Calculated properties

Within r²SCAN+rVV10, a surface Ni atom (bonded to 4 Si, and to 2 C of the adsorbate; 0.2 Å above the adsorbate-free surface's top heavy atom) beside intact adsorbed MgCp2 on bare (010) surface of NiSi (space group Pnma, b < a and b < c) (adsorbate coverage of 0.89 per nm²) (remark: the thin slab distorts; the surface is metastable, as it has a lower form; partly dissociated, with a bond stretched by over 18%; at best metastable, as a reacted form is lower) is found to have a shortest Ni–Si bond length of 2.24 Å, a Ni-Si bond length (max) of 2.34 Å, a d_min(Ni_surf–C_ads) of 2.20 Å and a d_max(Ni–C) to the adsorbate of 2.34 Å.